Q: What does strained cells' stresses (r2SCAN+rVV10) give for MgAg2SiTe4 (I-42m)?
A: The longitudinal modulus C<sub>L</sub> as entered in AMSET is 64 GPa.

Task: estimate the strained cells' stresses (r2SCAN) result for Mg<sub>2</sub>Sn<sub>2</sub>As<sub>3</sub>P (C2, no. 5).
Answer: longitudinal modulus C<sub>L</sub> as entered in AMSET 91 GPa

Q: What does strained cells' stresses (r2SCAN+rVV10) give for SnAgLa3S7 (P6_3) (temperature: 900, carriers: electrons, doping: 19)?
A: The longitudinal modulus C<sub>L</sub> as entered in AMSET is 106 GPa.

Task: estimate the strained cells' stresses (r2SCAN) result for BiZrO<sub>4</sub> (P-1, no. 2).
Answer: longitudinal modulus C<sub>L</sub> as entered in AMSET 173 GPa

Task: estimate the strained cells' stresses (r2SCAN+rVV10) result for Na<sub>2</sub>PtC<sub>2</sub> (P-3m1, no. 164).
Answer: longitudinal modulus C<sub>L</sub> as entered in AMSET 93 GPa

Task: estimate the strained cells' stresses (r2SCAN+rVV10) result for K<sub>8</sub>As<sub>2</sub>Te (R-3m, no. 166) (temperature: 600, bands: hse06, carriers: electrons, doping: 19).
Answer: longitudinal modulus C<sub>L</sub> as entered in AMSET 26 GPa

Q: What does strained cells' stresses (r2SCAN) give for SiTeS (P-1, no. 2) (temperature: 600, bands: hse06, carriers: holes, doping: 19)?
A: The longitudinal modulus C<sub>L</sub> as entered in AMSET is 17 GPa.

Task: estimate the strained cells' stresses (r2SCAN+rVV10) result for CoSbS (P2<sub>1</sub>3, no. 198).
Answer: longitudinal modulus C<sub>L</sub> as entered in AMSET 252 GPa

Task: estimate the strained cells' stresses (r2SCAN) result for CuGaSnSe4 (I-4).
Answer: longitudinal modulus C<sub>L</sub> as entered in AMSET 70 GPa

Task: estimate the strained cells' stresses (r2SCAN) result for CsBiMo2O8 (P2/c) (temperature: 600, bands: hse06, carriers: electrons, doping: 19).
Answer: longitudinal modulus C<sub>L</sub> as entered in AMSET 50 GPa

Task: estimate the strained cells' stresses (r2SCAN+rVV10) result for BaIn4Se7 (Pmn21).
Answer: longitudinal modulus C<sub>L</sub> as entered in AMSET 35 GPa

Q: What does strained cells' stresses (r2SCAN+rVV10) give for Cu<sub>2</sub>ZnSiTe<sub>2</sub>S<sub>2</sub> (C2, no. 5)?
A: The longitudinal modulus C<sub>L</sub> as entered in AMSET is 115 GPa.

Task: estimate the strained cells' stresses (r2SCAN+rVV10) result for Cd<sub>2</sub>SiS<sub>4</sub> (I-4, no. 82) (temperature: 600, bands: hse06, carriers: holes, doping: 19).
Answer: longitudinal modulus C<sub>L</sub> as entered in AMSET 69 GPa

Q: What does strained cells' stresses (r2SCAN+rVV10) give for monoclinic Cu<sub>2</sub>SiS<sub>3</sub>?
A: The longitudinal modulus C<sub>L</sub> as entered in AMSET is 145 GPa.

Task: estimate the strained cells' stresses (r2SCAN+rVV10) result for Ta<sub>2</sub>S<sub>9</sub> (P-1, no. 2).
Answer: longitudinal modulus C<sub>L</sub> as entered in AMSET 38 GPa

Task: estimate the strained cells' stresses (r2SCAN) result for Rb<sub>4</sub>CdCl<sub>6</sub> (R-3c, no. 167).
Answer: longitudinal modulus C<sub>L</sub> as entered in AMSET 30 GPa

Task: estimate the strained cells' stresses (r2SCAN) result for Mg<sub>2</sub>SnGeAs<sub>4</sub> (I-4, no. 82).
Answer: longitudinal modulus C<sub>L</sub> as entered in AMSET 92 GPa

Task: estimate the strained cells' stresses (r2SCAN+rVV10) result for chalcopyrite CuAlS<sub>2</sub>.
Answer: longitudinal modulus C<sub>L</sub> as entered in AMSET 142 GPa

Q: What does strained cells' stresses (r2SCAN+rVV10) give for BiScO4 (P2/c)?
A: The longitudinal modulus C<sub>L</sub> as entered in AMSET is 244 GPa.

Task: estimate the strained cells' stresses (r2SCAN+rVV10) result for CsK<sub>2</sub>Ag<sub>3</sub>As<sub>2</sub> (R-3m, no. 166).
Answer: longitudinal modulus C<sub>L</sub> as entered in AMSET 49 GPa

Task: estimate the strained cells' stresses (r2SCAN) result for wurtzite-derived Mg<sub>2</sub>PN<sub>3</sub>.
Answer: longitudinal modulus C<sub>L</sub> as entered in AMSET 287 GPa

Task: estimate the strained cells' stresses (r2SCAN) result for wurtzite-stannite Cu<sub>2</sub>HgGeS<sub>4</sub> (Pmn2<sub>1</sub>, no. 31) (temperature: 300, bands: hse06, carriers: holes, doping: 19).
Answer: longitudinal modulus C<sub>L</sub> as entered in AMSET 115 GPa

Task: estimate the strained cells' stresses (r2SCAN+rVV10) result for Mg<sub>4</sub>ZnSe<sub>5</sub> (I-4, no. 82) (temperature: 600, bands: hse06, carriers: electrons, doping: 19).
Answer: longitudinal modulus C<sub>L</sub> as entered in AMSET 79 GPa

Q: What does strained cells' stresses (r2SCAN+rVV10) give for ZnIn<sub>2</sub>Te<sub>4</sub> (I-4, no. 82)?
A: The longitudinal modulus C<sub>L</sub> as entered in AMSET is 55 GPa.